## bare Pt(111), C atom (in CH3; bonded to 3 H, and to Pt of the surface) of the adsorbed product of the step InMe3 → InMe2* + Me*, coverage 0.94 per nm²
r²SCAN on r²SCAN+rVV10 geometries results
remark: the program warned about the relaxation's electronic state; the product may have lower forms
Bader charge of C (ground state): -0.13 e
Bader charge of C (with the core hole, counting its charge): -1.06 e
adsorbate's gain of Bader electrons with the core hole (which overstates the charge transfer): 0.78

## the gas-phase dissociative electron attachment e⁻ + ZrCl4(NH3) → ZrCl3(NH3) + Cl⁻
CCSD(T)//ωB97X-D3(BJ) results
remark: not checked against measurements
thermochemical threshold energy at 0 K: 1.27 eV

## gaseous CoH2F, name: fluorodihydridocobalt
binary-encounter-Bethe (BEB) theory on G0W0 levels//ωB97X-D3(BJ) results
remark: not checked against measurements; a ground state's spin is unsure; a species has a lower, rearranged form
total electron-impact ionization cross section at 100 eV: 6.16 Å²
total electron-impact ionization cross section at 200 eV: 5.67 Å²
total electron-impact ionization cross section at 500 eV: 3.87 Å²
total electron-impact ionization cross section at 1000 eV: 2.52 Å²

## amorphous In-Ga-Zn oxide (In:Ga:Zn = 1:4:1), O atom (neighbours Ga at 1.83 Å (which has 4 O), Ga at 1.87 Å (5 O), Ga at 2.26 Å (6 O)), defect-free, quenched sample 8, 1 eV broadening, energy scale calibrated to ZnO's measured peak
r²SCAN with half a core hole results
remark: not checked against measurements; a learned potential made the glass
peak cross-section of the O K-edge absorption (1st of 2 peaks): 1.62 Mb
peak cross-section of the O K-edge absorption (2nd of 2 peaks): 0.47 Mb

## amorphous HfO2 surface with OH at an areal density of 6.7 nm⁻², Cl atom (bonded to Nb; Cl-Nb 2.31 Å) of intact adsorbed NbCl5, coverage 0.84 × 10¹⁴ cm⁻²
r²SCAN on r²SCAN+rVV10 geometries results
remark: one small patch, and a learned potential made the glass; a bond of the surface opens
Bader charge of Cl (ground state): -0.52 e
Bader charge of Cl (with the core hole, counting its charge): 0.09 e
adsorbate's gain of Bader electrons with the core hole (which overstates the charge transfer): 0.15

## Ag atom occupying an Ni site in amorphous Ni50Zr50, sample mean, one value per site
r2SCAN results
remark: not checked against measurements; a learned potential made the glass; only 2 sites gave a value
substitution energy (against bulk Ag and bulk Ni): 1.22 eV

## bulk GaP (F-43m) in which Te substitutes for 6.25% of the P (N_Te = 1.5×10²¹ cm⁻³), neutral dopants arranged periodically, fixed undoped r2SCAN cell, without spin-orbit interaction
LAK on r²SCAN geometries results
remark: the same calculation in HSE06 missed its lab check
calculated change in the band gap on doping (between the host-like band edges): -0.097 eV

## Cd-doped rock-salt MgO (2 Cd replacing Mg in 16 formula units), one quasi-random cell, stress-free, space group Fmmm
PBEsol results
remark: not checked against measurements
lowest zone-center optical phonon (32-atom cell, no LO-TO splitting): 135 cm-1
highest zone-center optical phonon (32-atom cell, no LO-TO splitting): 597 cm-1

## monoclinic (P21/c) ZrO2 with La on 6.25% of the cation sites and F on 3.12% of the anion sites, stress-free, one quasi-random Zr30La2O62F2 cell
r²SCAN+rVV10 results
remark: not checked against measurements
energy relative to the polar Pca21 phase: -15.0 meV per formula unit

## non-crystalline In-Ga oxide of metal composition In:Ga = 3:1, O atom (neighbours In at 2.14 Å (which has 4 O), In at 2.15 Å (5 O), In at 2.29 Å (5 O), In at 2.37 Å (6 O)), no defects, quench #6
r²SCAN ΔSCF results
remark: not checked against measurements; a learned potential made the glass
core-level O 1s binding-energy shift (relative to its element's mean in the defect-free film): 0.54 eV

## V_O+H defect, one H occupying the O vacancy, in amorphous In2O3 (cells of 150 atoms), two H–In bonds (1.76 Å, 2.39 Å), first O neighbour of H at 2.52 Å, defect in the +1 charge state
r2SCAN results
remark: a learned potential made the glass; this method's wavenumbers just missed their lab check
highest harmonic wavenumber of H: 1639 cm-1
Bader charge of H: -0.41 e

## bare GaAs(111)B-(2×2), reaction Sb(CH3)3(g) → Sb(CH3)2* + CH3* (dissociative adsorption) at two atoms of one trimer (bare As and bare As), 1.66 nm² supercell
rev-vdW-DF2//r²SCAN+rVV10 results
remark: not checked against measurements
adsorption energy before reaction (negative if bound): -0.48 eV
reaction energy (from the separated reactants to the product, at the best site found): -0.51 eV

## gaseous Co(tBu-dad)2, name: bis(1,4-di-tert-butyl-1,4-diazabutadiene)cobalt
binary-encounter-Bethe (BEB) theory on Hartree-Fock orbitals with an ωB97M-V threshold results
remark: not checked against measurements; its ionization threshold is unsure; spin-contaminated
peak total electron-impact ionization cross section: 60.2 Å²
electron energy at the peak of the ionization cross section: 78 eV

## ZrO2 in the polar orthorhombic Pca2_1 structure with N substituted on 1.56% and Cl on 1.56% of the anion sites, polar–spacer layer exchange pathway, uniform ferroelectric switching in a Zr32O62NCl supercell at zero stress
r2SCAN results
remark: not checked against measurements
energy of the reversed state relative to the start, with the dopants left in place: 34.8 meV per formula unit
spontaneous polarization (half the charge switched along c): 46.7 μC/cm²

## zircon-type hafnium orthosilicate, fluorine–aluminum complex (FO–AlSi), charge +1, spin 1/2, about C1 symmetry, nucleus: O with 1 Al at 1.79 Å and 2 Hf at 2.20 to 2.36 Å, with the most spin
r²SCAN on HSE06 geometries results
remark: in a test radical the isotropic part was over 25% off the all-electron value
isotropic ¹⁷O hyperfine coupling a: -73.8 MHz
axial ¹⁷O hyperfine coupling b (A∥ = a + 2b): -94.3 MHz

## zircon-type ZrSiO4, lanthanum–fluorine complex (LaZr–FO), charge -1, spin 1/2, about Cs symmetry, nucleus: Si with 4 O at 1.61 to 1.63 Å, 3.66 Å from the atom with the most spin, mean of 2 alike
DD-PBE0 on HSE06 geometries results
remark: this charge is never the stable one; the isotropic part lacks core polarization
isotropic ²⁹Si hyperfine coupling a: -0.49 MHz
axial ²⁹Si hyperfine coupling b (A∥ = a + 2b): -0.58 MHz